First-principles data

Calculations on RuCoSi (space group P4/nmm) (+3% biaxial strain in the (001) plane, other dimensions held) with PBEsol yield a density of states within about 0.2 eV of the Fermi level of 1.115 states/eV per atom, a spin polarisation near the Fermi level of 11.35 %, a largest spin moment on one atom of 0.618 μB, an energy relative to the unstrained cell of 30.99 meV/atom and a mean in-plane stress, positive in tension of 13.27 GPa.
With SCAN+rVV10, we obtain for CaCuZn2Se4 (space group No. 121) (remark: doubtful: the average over energy may be far from the value at the Fermi level itself, and can even change the other way) a density of states within about 0.2 eV of the Fermi level of 0.956 states/eV per atom.